DFT (PBEsol) predicts that a substitutional niobium impurity at the zirconium site in hexagonal Zr-Zn compound ZrZn$_{3}$ (P6$_{3}$/mmc) (1 in 6) has a substitutional energy of 0.94 eV.

BEEF-vdW predicts that Ge substituting for Ga (site 3 of 4) in CdGa5Al5O16 (Cm) (1 in 5) (remark: doubtful: it includes the strain energy of another functional's geometry) has a substitutional energy of 2.22 eV.

SevenNet-l3i5 (machine-learned potential) predicts that a substitutional ruthenium impurity at the calcium site in cubic pyrochlore Ca$_{2}$Nb$_{2}$O$_{7}$ (1 in 8) has a substitutional energy of 7.40 eV.

N12 predicts that a substitutional lutetium impurity at the barium site in rhombohedral Ba$_{3}$NiO$_{4}$ (barium nickel oxide) (R$\bar{3}$c) (1 in 12) (remark: doubtful: it includes the strain energy of another functional's geometry) has a substitutional energy of -1.14 eV.

r²SCAN+SOC gives S substituting for P in HfZrAsP (P-6m2) (1 in 8) (remark: doubtful: it includes the strain energy of another functional's geometry) a substitutional energy of -0.11 eV.

DFT (PBEsol) predicts that a substitutional oxygen impurity at the nitrogen site (site 1 of 2) in hexagonal Ta$_{3}$CN$_{2}$ (P$\bar{6}$m2) (1 in 16) has a substitutional energy of -1.39 eV.

DFT (PBEsol) gives Hf substituting for Ti in TiW7 (P4/mmm) (1 in 4) a substitutional energy of 0.59 eV.

r²SCAN+SOC predicts that Li substituting for Mg in MgPtAgGa (F-43m) (1 in 8) (remark: doubtful: it includes the strain energy of another functional's geometry) has a substitutional energy of -0.06 eV.

DFT (PBEsol) predicts that Pb substituting for Ba in BaSc2ZrO6 (Pmn21) (1 in 4) has a substitutional energy of 3.78 eV.

HSE06 hybrid DFT gives Al substituting for Ga (12-fold site) in SrCoGa5 (P4/mmm) (1 in 20) a substitutional energy of 0.27 eV.

PET-OMat-S (machine-learned potential) gives a substitutional chromium impurity at the gallium site in L12 Fe$_{3}$Ga (1 in 8) a substitutional energy of 1.00 eV.

r²SCAN+SOC predicts that a substitutional phosphorus impurity at the nitrogen site in Zr$_{2}$InN MAX phase (1 in 8) (remark: doubtful: it includes the strain energy of another functional's geometry) has a substitutional energy of 1.79 eV.